Compound  Symmetry  System  Method  Remark  Result
Sn2In3RhSr3(10-10)  P-62m  13.3 Å thick layer  SevenNet-l3i5 (machine-learned potential)  -  surface energy 0.41 J/m²
NaCl-type AgF  -  -  WC  -  density of states within about 0.4 eV of the Fermi level 0.680 states/eV per atom
RhIrGe4(010)  I4_1/amd  8.3 Å thick layer  HSE06  doubtful: it includes the strain energy of another functional's geometry  surface energy 1.15 J/m²
IrBaCsH6  F-43m  neutral Ba self-interstitial (Ba_i), 72 atoms/cell  PBEsol  -  largest shift of a host atom 0.228 Å
ZrNbW4  F-43m  Sc substituting for Zr, 1 in 4  MS1  doubtful: it includes the strain energy of another functional's geometry  substitution energy 0.19 eV
VTeI  P2_1/m  two-dimensional crystal, 1L  rSCAN  -  computed band gap 0.85 eV
In6Ti5(001)  Immm  13.2 Å thick layer  r2SCAN+D3(BJ)  -  work function 3.97 eV
MgCuP  P63mc  (11-20) surface, 11.8 Å film  AM05  -  electron affinity 2.89 eV